First-principles data

## alpha-quartz silicon dioxide in P3$_{2}$21, pair made of a phosphorus-for-silicon substitution and a carbon-for-oxygen substitution, charge 0, spin 1/2, about C1 symmetry, nucleus: O with 1 P at 1.58 Å and 1 Si at 1.65 Å, 2.64 Å from the atom with the most spin
hybrid DFT (HSE06) results
¹⁷O principal hyperfine coupling constant (smallest in magnitude): -1.27 MHz
intermediate-magnitude principal value of the ¹⁷O hyperfine tensor: -1.96 MHz
¹⁷O A-tensor eigenvalue of largest magnitude: -18.2 MHz
core-polarization contribution to the ¹⁷O isotropic hyperfine coupling constant: 3.97 MHz

## the gas-phase ligand exchange MoOF4 + SiH(CH3)3 → MoH(O)F3 + SiF(CH3)3
ωB97X-D3(BJ) results
d(Si–F) of the new bond in the second product: 1.62 Å
MBO(Si–F) for the new bond in the second product: 1.07
Hirshfeld charge at the Si center of the second product: 0.45 e

## amorphous In-Ga-O with In:Ga = 3:1, In atom (bonded to 6 O; 3.20 Å from the defect) at interstitial H (charge +1; as a hydroxyl; nearest metals In at 2.5 Å, In at 2.7 Å, In at 2.7 Å, In at 2.9 Å and In at 3.2 Å)
LAK on r2SCAN geometries results
remark: such values missed their lab check, which had only other elements; a learned potential made the glass
C_Q(¹¹⁵In): -212 MHz

## melt-quenched amorphous InGaZnO$_{4}$ (quench rate 3 K/ps), O atom (bonded to 2 In and 2 Zn; 3.13 Å from the defect) at an O vacancy holding one H (charge +1; as H on metal; the missing O was bonded to 2 In, 1 Ga and 1 Zn; nearest metals Ga at 1.6 Å, Zn at 2.0 Å, In at 2.2 Å, In at 2.6 Å and Zn at 3.3 Å)
LAK on r2SCAN geometries results
remark: such values missed their lab check; a learned potential made the glass
C_Q(¹⁷O): -1.44 MHz

## N-covered Ge(100) at 6.3 N atoms/nm², starting from the clean p(2×2) buckled-dimer surface, A = 1.28 nm² per surface cell
RPBE//r2SCAN+rVV10 results
remark: a rebuilt layer, which a real surface needn't reach; r2SCAN+rVV10 missed its lab check on level shifts
ΔV$_{vac}$ relative to the unmodified surface, referenced to the bulk-like potential in the slab interior: -0.08 eV

## ordered Hf$_{0.5}$Zr$_{0.5}$O$_{2}$ in Pc, pair made of the oxygen vacancy and an aluminum-for-zirconium substitution, atomically ordered alloy, global-minimum geometry for each charge state q
hybrid DFT (HSE06) results
remark: not checked against measurements
relaxation volume ΔV$_{rel}$ of the +1 charge state, Fermi energy at the valence band edge: -0.2 Å³
defect relaxation volume in charge state +1 at E$_{F}$ = E$_{CBM}$: 1.5 Å³
sensitivity of the defect formation energy to biaxial tensile strain in the (001) plane, charge state +1, electron chemical potential at the VBM: 22 meV/%
strain coefficient of the formation energy for uniaxial stress along [100], tension positive, charge state q = +1, E$_{F}$ = VBM: -23 meV/%

## Ru(CF3C(O)CC(CF3)O)(hfac)(CO)2 adsorbed on Ru(0001), hfac: hexafluoroacetylacetonate
rev-vdW-DF2 results
net Bader charge of the adsorbate: -2.53 e
Δφ on adsorption at 1.59 nm² per adsorbate: 0.60 eV
highest harmonic wavenumber of the adsorbate: 3075 1/cm

## IrF(g) + e⁻ → Ir⁻(g) + F(g)
CCSD(T)//ωB97X-D3(BJ) results
remark: not checked against measurements; includes a large, rough spin-orbit shift
thermochemical threshold at 0 K: 2.37 eV

## first transition state in the aqueous cleavage of the Si-N bond of Si(NH2)3-N(SiH3)2 (a cluster model of silicon nitride) by F⁻ with NH4⁺, 3 further explicit waters, etchant at 1 mol/L, its parts already together, associative path; at this point: Si-O forms and H transfer
ωB97M-V/SMD//B3LYP-D4 results
Wiberg bond order between the central Si and the leaving N: 0.74
q$_{IAO}$(central Si): 1.73 e
IAO-derived partial atomic charge on the N being displaced: -1.33 e
Wiberg bond order of the Si–O bond being formed: 0.12

## molybdenum in Im$\bar{3}$m, copper at a substitutional site
RPBE results
remark: the same calculation in PBEsol missed its lab check
trace of the relaxation volume tensor: -2.7 Å³
strain derivative of the formation energy under tensile biaxial strain in the (110) plane: 46 meV/%
formation energy change per unit tensile strain under [100] uniaxial stress: 21 meV/%

## monoclinic HfO$_{2}$($\bar{1}$11) ALD starting surface with 2.3 terminal hydroxyls and 2.3 bridging hydroxyls (OH) per nm², reaction O-H* + HfCp(NMe2)3 → O-Hf(C5H5)(NMe2)2* + HNMe2 (first ligand exchange), lateral cell area of 1.31 nm²
r2SCAN+rVV10 results
remark: this method missed its lab check on barriers; a barrierless path may exist; a higher saddle may lie on the way; a lower path may exist; other bonds change too
reverse activation barrier measured from the adsorbed final state: 1.09 eV

## hydroxylated rutile SnO2(110), with 4.7 terminal OH and 4.7 bridging OH per nm², after adsorbing 3.1 HF per nm², A = 1.29 nm² per surface cell
r2SCAN+rVV10 results
remark: from a provisional projection; sensitive to the slab's thickness
average F–Sn ICOHP of added F bonded to 1 Sn: -5.10 eV
ICOBI bond index of the F–Sn bonds, averaged over added F with Sn coordination number 1: 0.47

## substitutional N at the Ti site 1.3 Å below the Al-terminated Al$_{3}$Ti(110) surface, nitrogen relaxes away from the ideal site
rev-vdW-DF2 results
remark: this method missed its lab check on pure metals; metastable, as a structure with a displaced host atom lies lower
ΔE$_{sub}$ (N from NH$_{3}$(g) − 3/2 H$_{2}$(g), Ti to Ti(s)): 2.06 eV
E$_{seg}$ (vs. equivalent site 4.0 Å deep, negative when this site is preferred): 0.01 eV

## diamond cubic Si in Fd-3m, In on Si's site next to a vacancy of Si, charge +1, atom: In with 6 Si at 2.88 Å, part of the defect
HSE06 ΔSCF on r2SCAN geometries results
remark: such values missed their lab check, which had only other elements; one k-point can split like atoms by about 0.3 eV; less sure, as charge may have moved towards the hole
In 3d XPS chemical shift vs. In on the Si site (q = -1): 1.49 eV

## Re_2 cluster on the clean α-Al$_{2}$O$_{3}$(0001) surface, no reaction with the surface
rev-vdW-DF2 results
remark: the same calculation in r2SCAN+rVV10 missed its lab check; the flat form isn't level
energy of the heaped or upright form less the flat-lying form: 0.74 eV

## bixbyite yttria, copper interstitial
DFT (r2SCAN) results
nearest-neighbour distance d$_{NN}$ of Cu (neighbour: O), charge +3: 2.10 Å
nearest-neighbour distance d$_{NN}$ of Cu (neighbour: O), charge +2: 2.08 Å

## gaseous RhCp(C2Me2)⁺, cation of: (2-butyne)(cyclopentadienyl)rhodium
ωB97M-V//ωB97X-D3(BJ) results
ground state multiplicity M: 2

## ordered Sc$_{0.125}$Al$_{0.875}$N in Cm, phosphorus-for-aluminum substitution, ordered compound, not a random alloy, Wyckoff site 2a, 4 × N at d$_{avg}$ = 1.91 Å
hybrid DFT (HSE06) results
highest stable charge state: 2 e

## lone Ta atom on a substrate-free pristine 1T-HfS$_{2}$ single layer
r2SCAN+rVV10 results
remark: this method missed its lab check; may not be converged
−ΔE$_{ads}$ at the most stable site, relative to the free atom: 5.16 eV
E$_{TS}$ (through-sheet penetration, free atom = 0): -2.38 eV
adsorption energy at the most stable site relative to bulk Ta, negative if more stable than the bulk: 3.14 eV
energy relative to bulk Ta at the transition state for passing through: 5.93 eV

## boron arsenide in F$\bar{4}$3m, screw-oriented perfect dislocation, 1/2⟨110⟩ dislocation, line along ⟨110⟩, most stable core structure found, dipole array with a core–core distance of 17 Å
DFT (r2SCAN) results
remark: not checked against measurements; a split core, whose energy depends on the cell; the lowest core is split in two, so its energy depends on the cell
E$_{c}$ at r$_{0}$ = b: 0.591 eV/Å
total dislocation energy per unit length, core plus elastic: 1.374 eV/Å

## amorphous In-Ga-Zn oxide (In:Ga:Zn = 3:1:1), O atom (bonded to 3 In; 3.05 Å from the defect) at an O vacancy (charge +2; the missing O was bonded to 4 In; nearest metals In at 2.3 Å, In at 2.4 Å, In at 2.5 Å, In at 2.6 Å and In at 3.6 Å)
HSE06 on r2SCAN geometries results
remark: such values missed their lab check; a learned potential made the glass
C_Q(¹⁷O): 5.44 MHz

## third transition state in the aqueous cleavage of the Si-O bond of Si(OH)3-OAs(OH)2 (a cluster model of arsenic-doped oxide) by water, 3 further explicit waters, in pure water, associative path; at this point: Si-O breaks and H transfer
B3LYP-D4/C-PCM results
r(Si–O_leaving): 1.878 Å
imaginary frequency (absolute value): 528 1/cm

## ordinary bond between two As atoms in the near-interface region of Al$_{2}$O$_{3}$ on (001)-oriented, As-terminated In$_{0.5}$Ga$_{0.5}$As, 1.2 Å into the In0.5Ga0.5As from interface 1, the upper As-terminated (001) face of In0.5Ga0.5As against Al2O3, total charge 0, reaction: among the atoms of As-As + HF, a step that breaks As-As, Al-O and F-H and forms As-As, As-H, Al-F and Al-F
RPBE results
remark: one path at one site in one model; a more direct path may be much lower; an end point may not be fully relaxed; not checked against measurements
apparent activation energy relative to the separated neutral site and gas-phase HF: 0.64 eV

## alpha-ThSi2-type LaSi2 in I41/amd
PBEsol + Boltzmann transport results
remark: the same calculation in r2SCAN missed its lab check
phonon-limited electrical resistivity along a at 295 K: 20.6 micro-ohm cm
ρ$_{c}$(295 K), phonon-limited: 19.1 micro-ohm cm
orientationally averaged phonon-limited resistivity at 295 K: 20.1 micro-ohm cm

## ruthenium aluminide in Pm$\bar{3}$m, free-standing (111) nanofilm (thickness 1.81 nm), 21-atomic-layer slab, Al termination on both surfaces, 300 K, current ∥ [1$\bar{2}$1]
DFT (r2SCAN) results
remark: not checked against measurements
Sharvin conductance per unit width with E$_{F}$ shifted by -0.2 eV: 20.8 G₀/nm
Sharvin conductance per unit width with E$_{F}$ shifted by -0.1 eV: 20.1 G₀/nm
Sharvin conductance per unit width with E$_{F}$ shifted by +0.1 eV: 17.9 G₀/nm
Sharvin conductance per unit width with E$_{F}$ shifted by +0.2 eV: 15.9 G₀/nm

## Li2PdAl in F-43m
DFT (PBEsol) results
remark: not checked against measurements
squared Drude plasma energy: 55.5 eV²

## InF$_{3}$ (01$\bar{1}$2), reaction In* + 3 F* + 2 CH3OH(g) → In vacancy + InF(OCH3)2(g) + 2 HF(g) at a top In atom (originally bonded to 6 F), A = 1.17 nm² per surface cell
rev-vdW-DF2//r2SCAN+rVV10 results
remark: r2SCAN+rVV10 missed its lab check on which materials etch
overall ΔE per removed atom: 4.82 eV

## amorphous silicon oxycarbide with 9% C and no H (modelled as Si42C10O64), reaction Si-C + H2 → Si-H + H-C of one molecule with one Si-C bond, at one 1.89 Å bond picked as typical, with the attacked Si bonded to 2 O and 2 C, and the leaving C to 4 Si at angles of 84°, 103° and 112° to the bond, in the product
r2SCAN+rVV10 results
remark: the glass is a bond-switching model
q$_{Bader}$(attacked Si): 2.98 e
leaving C Bader charge: -2.02 e
Bader charge on the attacking H atom of the molecule: -0.67 e
Bader effective charge of the H atom that undergoes transfer: 0.06 e

## fluorine substituting for oxygen in amorphous indium gallium oxide with In:Ga = 1:5, O site, originally CN = 3 with r(O–Ga) = 1.80, 1.85, 1.95 Å
hybrid DFT (HSE06) results
remark: a learned potential made the glass; not checked against measurements; one site in one model
(+1/−1) defect level below the bottom of the conduction band: -0.09 eV

## the gas-phase dissociative ionization e⁻ + GaMe(NHtBu) → GaMe⁺ + NHtBu + 2 e⁻
r2SCAN-D4//ωB97X-D3(BJ) results
remark: not checked against measurements
thermochemical threshold at 0 K: 9.64 eV

## interstitial H in amorphous In-Zn oxide (In:Zn = 1:5), 150-atom sample no. 2
DFT (r2SCAN) results
remark: a learned potential made the glass; not checked against measurements
⟨E⟩ over all O sites minus E of the most stable configuration found, charge state +1: 0.93 eV
standard deviation of the energy over all O sites, charge +1: 0.35 eV

## aqueous-phase [Ru(C$_{3}$H$_{3}$NS)(H$_{2}$O)$_{5}$]3+, octahedral, doublet, ligand bound by 1 ring N; ligand, in any protonation state: thiazole
B3LYP-D4/C-PCM with no outer waters results
harmonic wavenumber of the highest-frequency mode: 3782 1/cm